DFT results

When a surface Ru atom (bonded to 9 Ru, and to Cl of the adsorbate; level with the adsorbate-free surface's top heavy atom; one of 4 alike) beside reacted SiCl4 (split into Cl3Si (on Ru) and Cl (on Ru)) on bare Ru(0001) (coverage 0.99 per nm²) is calculated with r2SCAN on r2SCAN+rVV10 geometries (remark: other products may be lower), the ground-state q_Bader(Ru) is 0.08 e and the Bader charge on core-ionised Ru, counting the hole's positive charge is -0.20 e.
We ran r2SCAN on r2SCAN+rVV10 geometries on a surface Ru atom (bonded to H, 6 Al and 4 Ru, and to Si of the adsorbate; 0.1 Å above the adsorbate-free surface's top heavy atom; one of 2 alike) beside reacted trisilylamine (split into H4NSi3 (on Al and Ru) and 5 × H (on Ru)) on bare RuAl (110) substrate (at a coverage of 1.00/nm²) (remark: other products may be lower) and found that its ground-state q_Bader(Ru) is -1.96 e, its Bader charge on core-ionised Ru, counting the hole's positive charge is -1.84 e and its initial-state ΔBE(Ru 3d5/2) range across like atoms (max − min) is 0.11 eV.
We ran r2SCAN+rVV10 on one Ru atom on free-standing graphene with a single C vacancy under 6% biaxial tensile strain (adsorbed state, relaxed) and found that its QB(Ru) is 0.69 e, its Hirshfeld moment on Ru is 0.00 μB, its net spin magnetization is 0 μB and its minimum Ru–C separation is 1.89 Å.
When an extra Ru atom in amorphous La2O3 (charge +2, mean over cells) is calculated with DFT-r2SCAN (remark: a learned potential made the glass; a saddle is unconfirmed), the Bader charge of ruthenium (Ru) at the saddle point of the diffusion hop is 0.94 e, the total spin moment at the transition state (TS) of the hop is 2 μB, the nearest-neighbor distance of Ru at the transition state of migration is 1.96 Å and the E_strain of the glass (transition state of migration) is 4.61 eV.